the HfN/ZnO/HfN stack in short circuit ((0001)-oriented wurtzite film, N-terminated (111) electrodes) (single-domain film of 8 cation layers, sharp interfaces, rocksalt HfN electrodes strained to the film lattice) was studied in r²SCAN+rVV10 (remark: not checked against measurements; an electrode reconstructed; carriers spilled into the film in r2SCAN+rVV10, so barriers and fields reflect a pinned band edge, not the interface), where its out-of-plane zero-field polarization of the structure at the film center, relative to the layered hexagonal phase equals 87.6 μC cm⁻².
Within r²SCAN+rVV10, ferroelectric orthorhombic (Pca2_1) Hf0.5Zr0.5O2(111) sandwiched between short-circuited Ir(111) electrodes (6 cation planes thick, ordered alloy, fcc Ir strained to fit the film, abrupt single-domain model, polarization counted from cubic fluorite, with 1/2 O added and 1/2 H added for each outermost cation at its top interface, polarized toward the top interface) (remark: not checked against measurements) is found to have an out-of-plane polarization Pz of the film's central structure, evaluated at zero field with cubic fluorite as the reference of 41.2 μC cm⁻², a D-field in the middle of the film of 43.4 μC cm⁻², a relative change in out-of-plane lattice spacing from bulk to film center at the same in-plane lattice of -0.3 % and a bulk ⟨Δz⟩ (mean out-of-plane polar cation–anion offset) of 0.17 Å.
Within r²SCAN+rVV10, the TiN/AlN/TiN stack in short circuit ((0001)-oriented wurtzite film, Ti-terminated (111) electrodes) (8 cation planes thick, rock-salt TiN strained to fit the film, abrupt single-domain model, with 1/3 N added for each outermost cation at its top interface, polarized toward the top interface) (remark: not checked against measurements) is found to have an out-of-plane zero-field polarization of the structure at the film center, relative to the layered hexagonal phase of 137.7 μC cm⁻², a D-field in the middle of the film of 139.8 μC cm⁻², a relative change in out-of-plane lattice spacing from bulk to film center at the same in-plane lattice of 0.2 % and a bulk ⟨Δz⟩ (mean out-of-plane polar cation–anion offset) of 0.59 Å.
the Pt(111)/w-Al0.67Sc0.33N(0001)/Pt(111) capacitor in short circuit (film 8 cation layers thick, zigzag-chain ordering of the rarer cation, fcc Pt coherently strained to the film, abrupt monodomain model, top electrode's interface-facing metal layer fully substituted by Ru, P pointing away from the bottom interface) was studied in r²SCAN+rVV10 (remark: not checked against measurements), where its out-of-plane zero-field polarization of the structure at the film center, relative to the layered hexagonal phase equals 106.5 μC cm⁻², its D-field in the middle of the film equals 106.5 μC cm⁻², its relative change in out-of-plane lattice spacing from bulk to film center at the same in-plane lattice equals -0.1 % and its bulk ⟨Δz⟩ (mean out-of-plane polar cation–anion offset) equals 0.50 Å.
a shorted capacitor of wurtzite Zn0.67Mg0.33O (0001) between Rh(111) electrodes (8 cation planes thick, ordered alloy with zigzag chains of the rarer cation, fcc Rh strained to fit the film, abrupt single-domain model) was studied in r²SCAN+rVV10 (remark: not checked against measurements; a band edge is near the Fermi level in r2SCAN+rVV10, so carriers may spill into the film), where its out-of-plane zero-field polarization of the structure at the film center, relative to the layered hexagonal phase equals 84.2 μC cm⁻² and its D-field in the middle of the film equals 85.3 μC cm⁻².
ferroelectric orthorhombic (Pca2_1) Hf0.5Zr0.5O2(111) sandwiched between short-circuited Pt(111) electrodes (6 cation planes thick, ordered alloy, fcc Pt strained to fit the film, abrupt single-domain model, polarization counted from cubic fluorite, with Al in place of all the outermost cations and 1/2 O removed for each outermost cation at its top interface, polarized away from the top interface) was studied in r²SCAN+rVV10 (remark: not checked against measurements; an electrode reconstructed), where its out-of-plane polarization Pz of the film's central structure, evaluated at zero field with cubic fluorite as the reference equals 30.1 μC cm⁻², its D-field in the middle of the film equals 29.8 μC cm⁻² and its relative change in out-of-plane lattice spacing from bulk to film center at the same in-plane lattice equals 0.1 %.
a polar Pca2_1 HfO2(001) slab between the (110) faces of two tungsten electrodes shorted together (8 cation planes thick, bcc W strained to fit the film, abrupt single-domain model, polarization counted from cubic fluorite, with 1/2 O removed for each outermost cation at its top interface, polarized toward the top interface) was studied in r²SCAN+rVV10 (remark: not checked against measurements), where its out-of-plane polarization Pz of the film's central structure, evaluated at zero field with cubic fluorite as the reference equals 52.1 μC cm⁻², its D-field in the middle of the film equals 51.5 μC cm⁻², its relative change in out-of-plane lattice spacing from bulk to film center at the same in-plane lattice equals 0.0 % and its bulk ⟨Δz⟩ (mean out-of-plane polar cation–anion offset) equals 0.29 Å.
Within r²SCAN+rVV10, a ferroelectric o-phase (Pca21) Hf0.5Zr0.5O2 (001) layer between two grounded Ti-terminated TiN (111) contacts (8 cation layers thick, ordered alloy, rock-salt TiN strained to match the film, abrupt interfaces, single domain, polarization referenced to cubic fluorite, 1/2 extra H per outermost cation at the top interface, polarization pointing toward that interface) (remark: not checked against measurements) is found to have an out-of-plane polarization Pz of the film's central structure, evaluated at zero field with cubic fluorite as the reference of 58.8 μC cm⁻², a D-field in the middle of the film of 60.0 μC cm⁻², a relative change in out-of-plane lattice spacing from bulk to film center at the same in-plane lattice of -0.2 % and a bulk ⟨Δz⟩ (mean out-of-plane polar cation–anion offset) of 0.29 Å.